DFT results

* TiBr4 adsorbed on β-Si3N4(0001) with 6.0 NH2 and 6.0 NH per nm², coverage 0.67 per nm², intact: RPBE-D3//r2SCAN+rVV10 (remark: not checked against measurements) adsorption energy (negative if bound) -0.86 eV
* thermal ALD of RuSi on Ru/Si-terminated CsCl-type RuSi(110) from Ru(EtCp)2, then SiCl4, then H2, doses: 10 Pa for 2 s then 100 Pa for 10 s then 100 Pa for 10 s, with 5 s purges: a mean-field microkinetic model on r2SCAN+rVV10//rev-vdW-DF2 (worse than guessing on published processes) (remark: this model missed its lab check; growth from the precursor alone may be false; the model has no sink for the precursor's carbon, so any that stays limits growth; some by-products' volatility is assumed; self-limited growth, off the film's composition, with solid SiC favoured) net growth per cycle (GPC) of Ru at 400 °C 0.42 atoms/nm², net growth per cycle (GPC) of Si at 400 °C 0.63 atoms/nm²
* α-quartz silicon dioxide, pair made of nitrogen incorporated on the oxygen sublattice and an interstitial fluorine atom, ground-state structure at each charge state q: DD-r2SCAN (remark: not checked against measurements) trace of the relaxation volume tensor for q = +1, E_F at the VBM 8.3 Å^3, defect relaxation volume in charge state +1 at E_F = E_CBM 29.0 Å^3
* InGaZnO4 in a low-density amorphous state at 4.75 g/cm³, Zn atom (neighbours O at 1.86, 1.89 and 1.90 Å; nearest metal Ga at 2.96 Å), pristine structure from quench run 2: LAK ΔSCF on r2SCAN geometries (remark: not checked against measurements; a learned potential made the glass) XPS chemical shift ΔE_b of the Zn 2p level relative to its mean in the defect-free film 0.75 eV
* homoepitaxial Cu adatom at a close-packed step of Cu(100), Ru solute atoms sitting in every other site of the step edge: transition-state theory on r2SCAN+rVV10 with PBEsol's prefactor (remark: this method missed its lab check on barriers; the added element's arrangement is assumed; the prefactor is assumed, and may be tenfold off) push-out rate per path for descending the step at 25 °C 7e+06 s⁻¹, push-out rate per path for descending the step at 100 °C 9.9e+07 s⁻¹, push-out rate per path for descending the step at 250 °C 2e+09 s⁻¹, push-out rate per path for descending the step at 400 °C 1.1e+10 s⁻¹
* decomposition of surface-bound H2O to surface-bound OH and H on Rh(111) with 9.9 coadsorbed CO per nm², surface cell area 1.01 nm²: harmonic transition-state theory on RPBE//rev-vdW-DF2 log10 k_f(200 °C) in s⁻¹ -1.6, log10 k_f(300 °C) in s⁻¹ 1.0, log10 k_f(400 °C) in s⁻¹ 2.8, base-10 logarithm of the per-site reverse rate constant in s⁻¹ at 300 °C and unit coverages 7.3, log10 of the probability of reaction per impinging gas molecule at 300 °C, provided the layer does not block it -16.0
* O-deficient perovskite SrTiO3 with 1 O-site vacancy and 2 O-site N per 4 f.u., stress-free P1 cell, most stable ordering found, pseudocubic frame with a ≤ b ≤ c: LDA (remark: not checked against measurements) a 3.856 angstrom, lattice parameter b 3.872 angstrom, unit-cell edge length c 3.918 angstrom, V/f.u. 58.48 Å^3, average bond angle at the anions bridging octahedra 166.4 deg, maximum deviation of the cell angles from 90° 0.4 deg
* pristine (111) face of Cu2O, ordered monolayer of the phosphonic acid C11H25O3P (R-PO(OH)2 → RPO3H* + H*, R = undecyl, H* on a surface anion): rev-vdW-DF2 (remark: this kind of calculation missed its lab check; a non-stoichiometric surface may be more stable; at one density or more, not every molecule is bonded to the surface; at one density or more, protons moved, so the layer isn't quite the equation's product; at one density or more, includes a rearrangement of the surface) coverage Γ with the lowest energy per adsorbed molecule (3.23 or 4.84) 3.23 molecules/nm²